DFT results

Within r²SCAN, the point defect Pb_In (site 3 of 4) in In2GaPAs2 in P3m1, trigonal (site fraction 1/12) (remark: doubtful) is found to have a c-axis length of 20.50 Å.

Within r²SCAN, the point defect Ge_Se in Ga2Se2Te in I4_1md, tetragonal (site fraction 1/16) is found to have a c-axis length of 10.99 Å, an average nearest-neighbor distance at the 3-coordinate dopant site of 2.405 Å and a relative change in mean atomic volume of 1.918 %.

The point defect Sb_Se (site 1 of 2) in ScInSe2 in R3m, rhombohedral (site fraction 1/26) was studied in r²SCAN (remark: doubtful: the cells may differ in a second way, such as a distortion that only some of them made, so their differences needn't come from the stated change), where its c-axis length equals 23.65 Å and its relative change in mean atomic volume equals 1.788 %.

The point defect Zr_Ba in Ba4BiSe2 in I4_1/amd, tetragonal (site fraction 1/16) was studied in r²SCAN, where its c-axis length equals 10.37 Å, its average nearest-neighbor distance at the 6-coordinate dopant site equals 3.156 Å and its relative change in mean atomic volume equals -2.943 %.

Within GGA-PBEsol, Ag5Au2 in C2/m, monoclinic is found to have a c-axis length of 16.56 Å, a crystal density of 13.24 g cm⁻³, a mean nearest-neighbour distance of 2.850 Å and an average distance from Au to its 12 nearest neighbors of 2.883 Å.

Sn substituting for Bi in NaBiTi2O6 in P4mm (1 in 4) was studied in r²SCAN (remark: doubtful), where its c-axis length equals 4.419 Å.

Within GGA-PBEsol, the point defect Pb_Ga (next to 6 Ga and 6 V) in V3MnGa2C2 in P3m1, trigonal (25% Pb doping) (remark: doubtful) is found to have a c-axis length of 12.59 Å and a relative change in mean atomic volume of 4.899 %.

Within HSE06, Ti substituting for Pb (3-fold site) in Pb3O4 in P42/mbc (1 in 12) is found to have a c-axis length of 6.738 Å, an average nearest-neighbor distance at the 3-coordinate dopant site of 1.802 Å and a relative change in mean atomic volume of -0.506 %.

Within GGA-PBEsol, the point defect Hf_Al in NiAl2O4 in I4_1/amd, tetragonal (site fraction 1/8) is found to have a c-axis length of 8.115 Å, an average nearest-neighbor distance at the 6-coordinate dopant site of 2.083 Å and a relative change in mean atomic volume of 3.603 %.

Within r²SCAN, the point defect Cd_Na (site 2 of 2) in Na2TaBiO6 in R3, rhombohedral (site fraction 1/8) (remark: doubtful) is found to have a c-axis length of 13.99 Å and an average nearest-neighbor distance at the 3-coordinate dopant site of 2.220 Å.

Within r²SCAN, MgHfBi in Fmmm is found to have a c-axis length of 15.02 Å, a crystal density of 9.466 g cm⁻³, a mean nearest-neighbour distance of 3.030 Å and an average distance from Mg to its 9 nearest neighbors of 3.121 Å.

Within r²SCAN+rVV10, CoS2O6F2 in P-3, trigonal (remark: doubtful) is found to have a c-axis length of 6.658 Å and a mean interlayer distance of 6.658 Å.